[DFT (r2SCAN)] chalcopyrite magnesium germanium diarsenide: mass per unit volume = 4.14 g/cm^3, decomposition energy ΔEd (compound minus competing phases) = 8 meV atom⁻¹
[r²SCAN+rVV10] C8O4Se2 (space group #58): mass per unit volume = 2.60 g/cm^3, decomposition energy ΔEd (compound minus competing phases) = 593 meV atom⁻¹, E_coh = 5.61 eV atom⁻¹
[DFT (r2SCAN)] La5Nb2O12 (space group C2/m): mass per unit volume = 5.99 g/cm^3, decomposition energy ΔEd (compound minus competing phases) = 13 meV atom⁻¹, E_coh = 7.03 eV atom⁻¹
[DFT (r2SCAN)] intermetallic BaPt3Ag2 (space group #191): mass per unit volume = 12.86 g/cm^3, decomposition energy ΔEd (compound minus competing phases) = 10 meV atom⁻¹, E_coh = 4.60 eV atom⁻¹, N(EF) = 0.30 per eV per atom